Computed values

Ga4SbSi3P3N12 in P-43n; HSE06; theoretical band gap: 5.2 eV
PbThMo10Re2Se6S10 in P-1; HSE06; theoretical band gap: 1.5 eV
SrNi4P12 in Im-3; r2SCAN; root-mean-square Fermi velocity: 3.04 10⁵ m/s
RbPd2Te3 in R-3m; r2SCAN+rVV10; net magnetic moment: 0.0 μB/atom
tetragonal HfO2; HSE06; lattice thermal conductivity in its best direction at 300 K by the Boltzmann equation in HSE06: 4.32 W/(m K)
Sr8Be2GeSi5B4O28 in P2; G0W0 with spin-orbit coupling; theoretical band gap: 7.8 eV
Ge3P5(2 0 -1) surface in C2/m; r2SCAN (remark: may be polar); surface energy: 0.3 J/m2
Ca5P8 in C2/m; r2SCAN; bulk modulus: 56 GPa
Mn4FeS5 in C2/m; r2SCAN; volume: 18 Å³/atom
BaAg6Mg2Ge4O12 in C2/m; r2SCAN; formation energy: -1.7 eV/atom
Sc2Pt6B in Fm-3m; PBEsol; formation energy: -1.0 eV/atom
TeO2 in P-421m; HSE06+D3; net magnetic moment: 0.0 μB/atom
CoMn5N4 in P4/mmm; r2SCAN; theoretical band gap: 0.0 eV
W2RhPt3 in Pmm2; r2SCAN; net magnetic moment: 0.0 μB/atom
Mn2HfO6 in P-31m; r2SCAN+U; net magnetic moment: 0.0 μB/atom
Ca3NdO4 in Pm-3m; r2SCAN, for the best-conducting or the mean polarisation; photon energy at which transitions between bands give an ε2 of 1 for the best-conducting or the mean polarisation: 1.17 eV; energy of the lowest plasmon for the best-conducting or the mean polarisation: 2.30 eV